Simulation summary

At the r²SCAN level, YCa$_5$S$_6$ [C2/m] shows a width of hyperbolic range of 0.00 eV and a mean interband ε2 from 800 to 2500 nm of 0.08.

According to r²SCAN, In$_2$Mg$_3$Sc$_3$ [Pm] has a width of hyperbolic range of 0.00 eV and a mean interband ε2 from 800 to 2500 nm of 34.

According to r²SCAN, Ag$_6$Y$_5$Ba [Cmmm] has a width of hyperbolic range of 0.00 eV and a mean interband ε2 from 800 to 2500 nm of 29.

According to r²SCAN, PdCu3Al2 [Fddd] has a width of hyperbolic range of 0.00 eV and a mean interband ε2 from 800 to 2500 nm of 35.

According to r²SCAN, InZn$_6$Ba$_2$ [P-3m1] has a width of hyperbolic range of 0.00 eV and a mean interband ε2 from 800 to 2500 nm of 49.

According to r²SCAN, PtScP [P-6m2] has a width of hyperbolic range of 0.00 eV and a mean interband ε2 from 800 to 2500 nm of 13.

At the r²SCAN level, IrY$_6$S$_5$ [C2/m] shows a width of hyperbolic range of 0.00 eV and a mean interband ε2 from 800 to 2500 nm of 22.

According to r²SCAN, Rh$_3$MgLa$_2$Si$_4$ [P-4m2] has a width of hyperbolic range of 0.00 eV and a mean interband ε2 from 800 to 2500 nm of 37.

According to r²SCAN, GaInAu$_2$La [P4/nmm] has a width of hyperbolic range of 0.00 eV and a mean interband ε2 from 800 to 2500 nm of 35.

At the r²SCAN level, CaAg2In2 [C2/m] shows a width of hyperbolic range of 0.00 eV and a mean interband ε2 from 800 to 2500 nm of 28.

At the r²SCAN level, RuCaSrO$_4$ [I4mm] shows a width of hyperbolic range of 0.90 eV and a mean interband ε2 from 800 to 2500 nm of 0.19.

At the r²SCAN level, V6W5Al [Immm] shows a width of hyperbolic range of 0.00 eV and a mean interband ε2 from 800 to 2500 nm of 61.

According to r²SCAN, InZn$_5$Y$_2$ [Cmcm] has a width of hyperbolic range of 0.00 eV and a mean interband ε2 from 800 to 2500 nm of 41.

According to r²SCAN, Cu5Zn [Amm2] has a width of hyperbolic range of 0.00 eV and a mean interband ε2 from 800 to 2500 nm of 20.

According to r²SCAN, PdAuZnAl [P4mm] has a width of hyperbolic range of 0.00 eV and a mean interband ε2 from 800 to 2500 nm of 16.

At the r²SCAN level, Cu$_2$Pd$_8$Mg [C2/m] shows a width of hyperbolic range of 0.00 eV and a mean interband ε2 from 800 to 2500 nm of 51.